{"formula": "ordered Ta₀.₅Nb₀.₅N", "sg": "P-6", "case": "H_{N} defect, 1 of 18 replaced", "xc": "r²SCAN", "substitution energy [eV]": 3.68}
{"formula": "CdZn₃S₃Se", "sg": "R3m", "xc": "MACE-MPA-0 (machine-learned potential)", "stiffness matrix element C44 [GPa]": 22.33, "Hill-averaged Poisson ratio": 0.314}
{"formula": "R8 silicon", "case": "(10-10)-oriented surface, H-terminated 3.4 Å slab", "xc": "PW91", "ionization potential (IP) [eV]": 5.49}
{"formula": "YScCl₂", "sg": "P2/m", "case": "2D slab, 1 layer thick", "xc": "PBE+D3(BJ)", "mean density of states in a window of roughly ±0.2 eV centred on E_F [states/eV per atom]": 1.073}
{"formula": "Ge₂PBr", "sg": "Pmn2₁", "xc": "rev-vdW-DF2", "a-axis length [Å]": 3.765, "b-axis length [Å]": 11.01, "unit-cell edge length c [Å]": 4.520, "crystal density [g/cm3]": 4.541, "mean nearest-neighbor separation [Å]": 2.501, "average layer-to-layer distance [Å]": 11.01}
{"formula": "In2BrI", "sg": "Amm2", "xc": "DFT-LDA", "calculated lowest direct band-gap energy E_dir [eV]": 0.865}
{"formula": "ordered W₀.₂₅Mo₀.₇₅Te₂", "sg": "P-6m2", "case": "V_{Te}⁰ defect (site 2 of 4), relative to the pure elements, supercell of 36 atoms", "xc": "PET-OMat-S (machine-learned potential)", "remark": "doubtful: it includes the strain energy of another functional's geometry", "formation energy E_f [eV]": 2.16}
{"formula": "ZnGePAs", "sg": "R3m", "xc": "PET-MAD-S 1.6 (machine-learned potential)", "isotropic shear modulus μ (Hill approximation) [GPa]": 39.83, "isotropic Young's modulus in the Voigt–Reuss–Hill (VRH) scheme [GPa]": 99.27, "stiffness matrix element C11 [GPa]": 134.9, "stiffness matrix element C12 [GPa]": 46.88, "stiffness matrix element C13 [GPa]": 26.13, "stiffness matrix element C33 [GPa]": 121.8}